| Formula | Space group | System | Method | Remark | Result |
|---|---|---|---|---|---|
| the aqueous equilibrium [Ru(C2O4)(H2O)4]⁺ + C2O4²⁻ ⇌ [Ru(C2O4)2(H2O)2]⁻ + 2 H2O | - | ligand, in any protonation state: oxalate | PBE0-D3(BJ)/SMD//B3LYP-D4 with no outer waters | the same calculation in ωB97M-V/SMD missed its lab check; the method's mean absolute error on like measurements is 8.8 log units | base-10 logarithm of the binding constant K at 25 °C 20.4 |
| H₃PO₄-mediated Ga–Sb bond scission in the GaSb model cluster Ga(OH)₂(H₂O)-SbH₂ in water | - | plus 3 explicit H2O, etchant conc. 1 M, route beginning with attachment of the incoming group to the metal | ωB97M-V/SMD//B3LYP-D4 | this method missed its lab check; includes the metal's uptake of water; the metal may hold too few waters | Gibbs free energy of the reactant complex relative to the separated reactants at 25 °C -20.8 kJ mol⁻¹; activation free energy from the separated reactants to the first transition state (Ga–O bond formation) at 25 °C 10.0 kJ mol⁻¹; free energy of intermediate 1 (bond not yet cleaved, new ligand other than water bound to the metal) at 25 °C with respect to the separated reactants -28.9 kJ mol⁻¹; ΔG‡ of TS2 (2 H transfers) measured from the separated reactants at 25 °C 62.5 kJ mol⁻¹; second-intermediate free energy referenced to the free reactants (bond not yet broken, entering group other than water bonded to the metal, 25 °C) 22.8 kJ mol⁻¹; TS3 free energy vs. free reactants (Ga-Sb bond rupture, 25 °C) 35.8 kJ mol⁻¹ |
| Si substituting for Ni at the coincidence interface of Si-terminated NiSi2(111) with Ta-terminated WC-type TaN(0001) | - | 1 antisite/0.88 nm², 7:12 surface-cell match, twist angle 10.9°, strain in TaN of -1% and -1% | DFT (PBEsol) | the same calculation in r2SCAN missed its lab check; an idealized interface, with no sites tried inside the TaN; the conductor would break within itself first | change in work of separation per antisite atom from the Rice–Wang model, antisite on the TaN fracture surface, negative for embrittlement 0.33 eV |
| amorphous In-Ga-Zn oxide (In:Ga:Zn = 2:1:1) | - | In atom (neighbours O at 2.04, 2.09, 2.14 and 2.17 Å; nearest metal Zn at 3.25 Å; 2.22 Å from the defect) at an O vacancy (charge +2; the missing O was bonded to 2 In and 1 Ga; nearest metals In at 2.2 Å, Ga at 2.7 Å, Zn at 2.7 Å, In at 2.7 Å and Zn at 3.0 Å) | LAK ΔSCF on r²SCAN geometries | not checked against measurements; a learned potential made the glass; without the cell's charged background, about 0.2 eV higher per unit of positive charge | ΔBE(In 3d) relative to the In mean in the defect-free film 0.81 eV |
| parallel bilayer of PtSe2 in AbC CaB stacking | - | stacking listed bottom to top, anions in uppercase | r²SCAN+rVV10 | not checked against measurements | ΔE_stack vs. AbC AbC 102.56 meV per unit cell; interlayer separation measured between the facing planes of atoms 3.796 Å |
| polar Pca2₁ phase of HfO₂ with 9.38 cat.% Pb and compensating vacancies on 4.69% of O sites | - | cell and ions relaxed to zero stress, single Hf₂₉Pb₃O₆₁ SQS cell | hybrid DFT (HSE06) | not checked against measurements | a-axis length 5.306 Å; cell length b 5.036 Å; cell parameter c 5.130 Å |
| H interstitial near the amorphous HfO₂/amorphous InGaZnO₄ interface | - | 5.8 Å into the amorphous InGaZnO4 from interface 1, bonded to 1 O at charge +1, bonded to 1 Ga + 1 In + 1 Zn at charge -1 | HISS | one site in one model; shallow levels aren't counted | only stable charge state within the gap of amorphous InGaZnO₄ 1 e |
| the Si vacancy on Hf/Si-terminated C49 HfSi2(001) | - | ideal cut | r²SCAN + transition-state theory with r²SCAN vibrations | this method missed its lab check on pure metals' adatoms; this ideal face wouldn't be stable in equilibrium | log10 of the defect diffusion coefficient along [100] in cm²/s at 300 °C -11.0; base-10 logarithm of the surface mass-transport coefficient δD in cm³ s⁻¹ in the [100] direction at 100 °C, stoichiometric material -37.2; base-10 logarithm of the surface mass-transport coefficient δD in cm³ s⁻¹ in the [100] direction at 300 °C, stoichiometric material -27.7; base-10 logarithm of the surface mass-transport coefficient δD in cm³ s⁻¹ in the [100] direction at 400 °C, stoichiometric material -25.0 |
| reaction RuCp2* → Ru(cyclo[CCHCHCHCH])(Cp)* + H* on Ru(10-11) | - | - | r²SCAN+rVV10//rev-vdW-DF2 | this method puts whole depositions too far uphill | reaction energy at infinite separation of the adsorbed species -3.18 eV |
| TiAl | P4/mmm, No. 123 | B bound to the Al vacancy, B coordinated by 8 Ti and 4 Al, vacancy formation energy included, B referenced to α-rhombohedral boron and removed Al to elemental Al | r²SCAN+rVV10 on rescaled r²SCAN geometries | not checked against measurements; run without spin, though r2SCAN would give the crystal moments | heat of solution without zero-point correction 1.76 eV |
| silicon (100) surface, 2×1 dimer reconstruction, with one chlorine atom on each dimer atom | - | butanethiol adsorbed, in-plane cell area 1.18 nm² | r²SCAN+rVV10 | not checked against measurements | molecular adsorption energy (negative if bound) -0.36 eV |
| transition state of the gas-phase reaction Hf(CH3O)3Cp + Si(NH2)4 → Hf(CH3O)2(NH2)Cp + Si(NH2)3(OCH3) | - | singlet path, step 1 of 2; second reactant: a molecular model of an amino group; surface modeled: silicon nitride | ωB97X-D3(BJ) | another of the model's groups binds in the highest saddle, which may lie too low | magnitude of the imaginary wavenumber 261 cm-1; hafnium–nitrogen interatomic distance for the additional bond joining the reactants 2.40 Å; Hf–N Mayer BO (additional inter-reactant bond) 0.40; net Hirshfeld charge on the first reactant moiety -0.11 e |
| alpha-Al₂O₃ | - | ruthenium-on-aluminum substitution, spin magnetic moments of 1 and 2 μB in charge states -2 and -3, respectively, metastable in charge state -2 | hybrid DFT (HSE06) | one charge is never the lowest (negative U); the carrier changes its orbital on the way; such barriers missed their lab check, and real ones can be far lower | classical e⁻ capture barrier (CCD curve crossing, q_initial = -2) 0.16 eV; Marcus electron-capture barrier, q = -2 0.14 eV |
| 4H-SiC | P6₃mc, No. 186 | boron–fluorine defect pair (B_C–F_C), 4H polytype, charge +1, spin 1/2, on the quasi-cubic site of C and the quasi-cubic site of C, about C1 symmetry, nucleus: Si with 3 C at 1.84 to 1.86 Å, with the most spin | DD-PBE0 on HSE06 geometries | this charge is never the stable one | net spin within the atom's Voronoi cell 0.314 electrons |
| WSi2 | I4/mmm | C11b structure, in compression along [100], other stresses relaxed | DFT (r2SCAN) | - | lateral strain ε_lat parallel to [010] at 0.8% axial shortening 0.2 %; lateral strain ε_lat parallel to [010] at 2% axial shortening 0.5 %; lateral strain ε_lat parallel to [010] at 4% axial shortening 1.0 %; lateral strain ε_lat parallel to [010] at 6% axial shortening 1.7 %; lateral strain ε_lat parallel to [010] at 8% axial shortening 2.4 %; lateral strain ε_lat parallel to [010] at 10% axial shortening 3.2 % |
| Al₃Sc | Pm3̄m, No. 221 | tantalum-on-aluminum substitution, chemical potentials bounded by the elemental phases or spontaneous vacancy formation, competing compounds not considered | PBEsol on r²SCAN geometries | not checked against measurements | solution energy of Ta under Al-rich conditions, relative to bulk Ta 1.28 eV; solution energy of Ta under Sc-rich conditions, relative to bulk Ta 0.65 eV |
| gas-phase reaction TaO(OH)₂⁻ → TaO(OH) + OH⁻ | - | - | ωB97M-V//ωB97X-D3(BJ) | not checked against measurements; spin-contaminated | ΔE_diss(0 K) 4.96 eV |
| gaseous NHEt⁻ | - | singlet, anion of: ethylaminyl radical | ωB97X-D3(BJ) | - | sum of Hirshfeld atomic charges in the CH₃ group -0.16 e; sum of Hirshfeld atomic charges in the CH₂ group -0.21 e; sum of Hirshfeld atomic charges in the NH group -0.63 e |
| gas-phase dissociation YHEt2⁻ (rearranged) → YEt2 + H⁻ | - | - | ωB97M-V//ωB97X-D3(BJ) | not checked against measurements | ΔE_diss(0 K) 2.86 eV |
| amorphous InGaZnO4 of low density (5.24 g/cm³) | - | In atom (neighbours O at 2.06, 2.12, 2.13, 2.24, 2.27 and 2.60 Å; nearest metal Ga at 3.11 Å; 4.0 Å from the defect) at an O vacancy holding one H (charge 0; as H on metal; the missing O was bonded to 2 Ga and 1 Zn; nearest metals Ga at 1.8 Å, Ga at 2.0 Å, Zn at 2.3 Å, In at 3.4 Å and In at 3.9 Å) | HSE06 on r²SCAN geometries | a learned potential made the glass; it may ionize in a larger cell; this form is never the stable one in HSE06 | integrated s spin density within the atom's PAW sphere 0.003 electrons; p spin population ρ_p inside the atom's PAW sphere 0.000 electrons; d-projected spin population within the atomic PAW sphere 0.000 electrons |
| a-Ga₂O₃:H_i | - | realization no. 8 of the 180-atom cell | r²SCAN + transition-state theory | a learned potential made the glass; the activation energy is too high, to judge by measurements | log10 D (cm²/s) at 100 °C, E_F at the CBM, with trapping in charge state -1 -19.3; log10 D (cm²/s) at 200 °C, E_F at the CBM, with trapping in charge state -1 -15.6; log10 D (cm²/s) at 300 °C, E_F at the CBM, with trapping in charge state -1 -13.2; log10 D (cm²/s) at 400 °C, E_F at the CBM, with trapping in charge state -1 -11.5 |
| vacant O site with NH introduced, near the interface of amorphous HfO₂ on amorphous InGaZn₄O₇ | - | a-HfO₂ side of interface 1, d = 0.2 Å | hybrid DFT (HSE06) | one site in one model; one charge is only metastable; the glass itself may hold the carrier; the passivant doesn't stay bonded at the defect; includes a wider rearrangement of the stack; this method missed its lab check | defect level (+2/+1) above E_V of a-InGaZn₄O₇ 2.88 eV |
| gaseous AlH2(NMe3) | - | name: dihydrido(trimethylamine)aluminium | ωB97M-V without VV10//ωB97X-D3(BJ) | not checked against measurements | rotationally averaged electronic polarisability in the static limit 14.1 Å3 |
| extra Na atom in borophosphosilicate glass with 3 B and 2 P per 14 Si | - | total cell charge +1, mean over cells of the lowest-energy site | DFT (r2SCAN) | the glass is a bond-switching model | q_Bader(Na) 0.92 e; total magnetization 0 μ_B |